Calculated properties

* Ge5Si(010) (#44), H-terminated 12.1 Å slab: r2SCAN distance between the slab's top and bottom atomic planes, not counting H 9.867 angstrom, minimum interatomic distance excluding H atoms 2.389 angstrom
* AuAg3 (#194): PW91 (remark: doubtful: it includes the strain energy of another functional's geometry) formation enthalpy -0.04 eV atom⁻¹
* Al3As2Sb (#119): LDA hole eff. mass (directional harmonic avg.) 0.218 mₑ
* orthorhombic Sb2Se3 (Pnma), sheet, 1 layer: optB88-vdW calculated smallest direct gap 0.990 eV [observed: bulk Sb2Se3 (Pnma): smallest direct gap 1.22 eV]
* alpha-MgCl2 (#166): HSE06@PBE calculated energy gap 6.96 eV [observed: band gap 9.2 eV]
* Pa3Sb4 (#220), Zr_Pa, 8.33% Zr doping: AM05 DOS within ~0.4 eV of EF 2.187 states/eV per atom
* SnGe (R-3m), In substituting for Sn, 1 in 14: PET-MAD-S 1.6 (machine-learned potential) energy of substitution -0.04 eV
* zincblende BN(110), 7.7-Å-thick slab: revTPSS E_vac − E_VBM 6.58 eV
* Sb4Se3Te3 (#6), sheet, 1 layer thick: PBE+D3(BJ) cleavage energy Ecl 0.55 J m⁻²
* Nb2Cr2CN (#99): PBE DOS within ~0.2 eV of EF 0.410 states/eV per atom
* SiO2 (#1), B_Si (site 1 of 4), 1 out of 8: WC total magnetic moment per cell 1 μB, maximum site-projected spin moment 0.337 μB
* WMoS2Se2 (#187), Fe_Mo, 1 out of 4: PBE+D3(BJ) unit-cell edge length a 3.218 angstrom, c 12.33 angstrom, ⟨dNN⟩ (dopant site, 6-fold coordination) 2.345 angstrom, relative change in volume per atom -0.467 %
* GeSiCSn(11-20) (#156), 3.7-Å-thick slab: PBE electron affinity χ 3.99 eV
* GaAlTe2, Ga_Te^× (next to 3 Ga) in a sheet, with -0.8% equibiaxial in-plane strain applied to a 36-atom cell: optB88-vdW maximum site-projected spin moment 0.212 μB
* HfZrSeS3, sheet: PET-MAD-S 1.6+D3(BJ) (machine-learned potential) formation enthalpy -1.73 eV atom⁻¹
* Cs2Ag4Cl4IBr (#6): PBEsol cell volume per atom 31.0 A^3/atom
* Ag9In2Sn (#10), Mg_Ag (site 4 of 4), 1 out of 18: r2SCAN energy of substitution -0.38 eV
* YNi2B2C (I4/mmm), (100) surface, 7.0 Å film: r2SCAN DOS within ~0.2 eV of EF 0.432 states/eV per atom
* Fe2AsI (#99), sheet, 2-layer slab: PBE+D3(BJ) net magnetic moment μ 1.22 Bohr magnetons per atom
* In3Al2P2As3(11-20) (#160), 8.3-Å-thick slab: PBEsol calculated energy gap 1.21 eV
* SrAg2AlSb (#107): PBE+D3(BJ) (remark: doubtful: it includes the strain energy of another functional's geometry) formation enthalpy -0.38 eV atom⁻¹
* scrutinyite-type SnO2(010), 5.8-Å-thick slab: PBE electron affinity χ 6.24 eV [observed: SnO2 (P42/mnm): electron affinity 4.8 eV]
* Ba2ZrTiO6 (#123): PBEsol unit-cell edge length a 5.750 angstrom, c 4.102 angstrom, ρ_calc 6.242 g/cc, average nearest-neighbor distance 2.174 angstrom, Ba–neighbour distance averaged over the 12 closest atoms 2.884 angstrom
* AuPS4(100) (#82), 6.6-Å-thick slab: r2SCAN (remark: doubtful: it includes the strain energy of another functional's geometry) surface energy γ -0.22 J m⁻²
* In3Ga2P2As3 (#160): MACE-MPA-0+D3(BJ) (machine-learned potential) bulk modulus 63 GPa
* HfSeS (P3m1): HSEsol calculated largest gap near EF 1.400 eV, calculated highest occupied to lowest unoccupied eigenvalue gap 1.400 eV
* rocksalt PbSe(110), 19.2-Å-thick slab: RPBE (remark: doubtful: it includes the strain energy of another functional's geometry) surface energy γ 0.23 J m⁻²
* Al2SeS, neutral Se vacancy in a sheet, 36-atom cell: PBEsol (remark: doubtful) electron affinity χ 4.27 eV
* LaYO3 (#156): SevenNet-l3i5 (machine-learned potential) cell volume per atom 15.3 A^3/atom
* HfZrC2 (#59), V_Zr^×, 32-atom supercell: LDA DOS within ~0.4 eV of EF 0.256 states/eV per atom
* PtS2 (P-3m1), sheet, 3 layers: HSEsol calculated smallest direct gap 1.734 eV
* IrPd2Ni3Si3 (#38): r2SCAN cell volume per atom 12.4 A^3/atom